Computed values

Crystal & System & Theory & Remark & Result \\
\hline
first intermediate in the aqueous oxidation of the Ge-Ge bond of GeH(OH)2-GeH3 (a cluster model of germanium) by H2SO5 & 3 further explicit waters, etchant at 1 mol/L, its parts already together, multistep oxidation; at this point: adduct & ωB97M-V/SMD//B3LYP-D4 & - & WBI of the Ge–Ge bond to the leaving group 0.94; central Ge atomic charge (IAO) 1.01 e; leaving-germanium IAO charge 0.30 e \\
first transition state in the aqueous cleavage of the Ge-Ge bond of Ge(GeH3)(OH)F-GeH3 (a cluster model of germanium) by F⁻ & 3 further explicit waters, etchant at 1 mol/L, associative path; at this point: Ge-F forms & ωB97M-V/SMD//B3LYP-D4 & - & WBI of the Ge–Ge bond to the leaving group 0.92; central Ge atomic charge (IAO) 0.99 e; leaving-germanium IAO charge 0.25 e; Wiberg bond index of the forming Ge–F bond 0.04 \\
second transition state in the aqueous oxidation of the Ge-Ge bond of GeH(GeH3)(OH)-GeH3 (a cluster model of germanium) by peracetic acid with HF & 3 further explicit waters, etchant at 1 mol/L, its parts already together, multistep oxidation; at this point: 2 Ge-O bonds form, Ge-Ge breaks and O-O breaks & ωB97M-V/SMD//B3LYP-D4 & probably too high, as this functional overestimates saddles with a long O-O bond & WBI of the Ge–Ge bond to the leaving group 0.65; central Ge atomic charge (IAO) 0.64 e; leaving-germanium IAO charge 0.34 e; Wiberg bond index of the forming Ge–O bond 0.08 \\
transition state in the aqueous oxidation of the Ge-Ge bond of GeH(GeH3)2-GeH3 (a cluster model of germanium) by H2SO5 & 3 further explicit waters, etchant at 1 mol/L, its parts already together, one-step oxidation; at this point: 2 Ge-O bonds form, Ge-Ge breaks and O-O breaks & ωB97M-V/SMD//B3LYP-D4 & probably too high, as this functional overestimates saddles with a long O-O bond & WBI of the Ge–Ge bond to the leaving group 0.76; central Ge atomic charge (IAO) 0.08 e; leaving-germanium IAO charge 0.36 e; Wiberg bond index of the forming Ge–O bond 0.19 \\
first transition state in the aqueous cleavage of the Ge-Ge bond of Ge(OGeH3)(GeH3)2-GeH3 (a cluster model of germanium under its native oxide) by water & 3 further explicit waters, in pure water, associative path; at this point: Ge-O forms and H transfer & ωB97M-V/SMD//B3LYP-D4 & - & WBI of the Ge–Ge bond to the leaving group 0.77; central Ge atomic charge (IAO) 0.60 e; leaving-germanium IAO charge 0.06 e; Wiberg bond index of the forming Ge–O bond 0.52 \\
intermediate in the aqueous oxidation of the Ge-Ge bond of Ge(OGeH3)2(GeH3)-GeH3 (a cluster model of germanium under its native oxide) by HO2⁻ & 3 further explicit waters, etchant at 1 mol/L, multistep oxidation; at this point: adduct & ωB97M-V/SMD//B3LYP-D4 & - & WBI of the Ge–Ge bond to the leaving group 0.91; central Ge atomic charge (IAO) 0.90 e; leaving-germanium IAO charge 0.23 e \\
second transition state in the aqueous cleavage of the Ge-Ge bond of Ge(OH)2F-GeH3 (a cluster model of germanium) by HF2⁻ & 3 further explicit waters, etchant at 1 mol/L, associative path; at this point: Ge-F forms and 2 H transfers & ωB97M-V/SMD//B3LYP-D4 & - & WBI of the Ge–Ge bond to the leaving group 0.90; central Ge atomic charge (IAO) 1.40 e; leaving-germanium IAO charge 0.28 e; Wiberg bond index of the forming Ge–F bond 0.11 \\